Within vdW-DF, the (0001) surface of Mg6RhAg2 (P-3m1) (8.7 Å film) (remark: doubtful: it includes the strain energy of another functional's geometry) is found to have a surface energy of 0.88 J/m².
The (11-20) surface of Cd2Zn3STe4 (R3m) (6.5 Å film) was studied in r²SCAN+rVV10, where its surface energy equals 0.35 J/m².
tetragonal Cs2Rb2OAt2(100) surface (I4/mmm) (film thickness 11.3 Å) was studied in r²SCAN+D4, where its surface energy equals 0.19 J/m².
Within PBEsol, tetragonal Fe6CoPt2Ni(110) surface (P4mm) (film thickness 3.8 Å) is found to have a surface energy of 2.51 J/m².
Within HSE03, rhombohedral BaAu3Si(11-20) surface (R3m) (film thickness 16.9 Å) (remark: doubtful: it includes the strain energy of another functional's geometry) is found to have a surface energy of 0.75 J/m².
orthorhombic MgOsO4(010) surface (Cmmm) (film thickness 6.5 Å) was studied in r2SCAN, where its surface energy equals 0.79 J/m².
Within r2SCAN, rutile SnO2(101) surface (P4_2/mnm) (film thickness 5.3 Å) is found to have a surface energy of 1.63 J/m².
orthorhombic SrPdNiGa5(010) surface (Imm2) (film thickness 10.7 Å) was studied in PET-OMat-S (machine-learned potential), where its surface energy equals 0.83 J/m².
tetragonal TaPdZn2(110) surface (P4/mmm) (film thickness 4.1 Å) was studied in PBEsol, where its surface energy equals 1.78 J/m².
rhombohedral ordered AlP0.5Sb0.5(11-20) surface (R3m) (film thickness 4.1 Å) was studied in BEEF-vdW (remark: doubtful: it includes the strain energy of another functional's geometry), where its surface energy equals 0.52 J/m².
tetragonal ordered InAs0.5Sb0.5(100) surface (P4/nmm) (film thickness 11.3 Å) was studied in HISS (remark: doubtful: it includes the strain energy of another functional's geometry), where its surface energy equals 0.38 J/m².
The (100) surface of Ti4Co (I4/m) (7.0 Å film) was studied in HSE06 (remark: doubtful: it includes the strain energy of another functional's geometry), where its surface energy equals 2.18 J/m².
orthorhombic Au2GaSn2(010) surface (Cmc2_1) (film thickness 19.4 Å) was studied in LDA (remark: doubtful: it includes the strain energy of another functional's geometry), where its surface energy equals 0.60 J/m².
tetragonal Sr2CuGaO3S(100) surface (P4/nmm) (film thickness 9.6 Å) was studied in LDA+U (remark: doubtful: it includes the strain energy of another functional's geometry), where its surface energy equals 1.25 J/m².
Within MS-B86bl, hexagonal RhSn(10-10) surface (P6_3/mmc) (film thickness 10.1 Å) (remark: doubtful: it includes the strain energy of another functional's geometry) is found to have a surface energy of 1.18 J/m².
Within r²SCAN+SOC, the (110) surface of MgTi2Nb (P4/mmm) (9.3 Å film) is found to have a surface energy of 1.80 J/m².
Within HSE06, rhombohedral Y4PdAg2Ga(10-10) surface (R-3m) (film thickness 7.2 Å) (remark: doubtful: it includes the strain energy of another functional's geometry) is found to have a surface energy of 1.16 J/m².
cubic Sr2NF(001) surface (Fd-3m) (film thickness 10.6 Å) was studied in vdW-DF2 (remark: doubtful: it includes the strain energy of another functional's geometry), where its surface energy equals 0.53 J/m².
cubic BaPo(110) surface (Fm-3m) (film thickness 5.0 Å) was studied in r²SCAN+D4+SOC (remark: doubtful: it includes the strain energy of another functional's geometry), where its surface energy equals 0.48 J/m².
tetragonal Pt4PdZn5(110) surface (P4/mmm) (film thickness 8.0 Å) was studied in r2SCAN, where its surface energy equals 1.76 J/m².
Within LDA, hexagonal Ti4AlSiN2(11-20) surface (P-6m2) (film thickness 5.9 Å) (remark: doubtful: it includes the strain energy of another functional's geometry) is found to have a surface energy of 2.59 J/m².
orthorhombic Pd3Sb2(010) surface (Ibam) (film thickness 21.7 Å) was studied in LDA (remark: doubtful: it includes the strain energy of another functional's geometry), where its surface energy equals 0.83 J/m².
The (11-20) surface of TiSe (P-6m2) (8.4 Å film) was studied in SevenNet-l3i5 (machine-learned potential), where its surface energy equals 0.90 J/m².
Within PET-OMat-S (machine-learned potential), rhombohedral CrTiSiN(11-20) surface (R3m) (film thickness 7.2 Å) is found to have a surface energy of 1.65 J/m².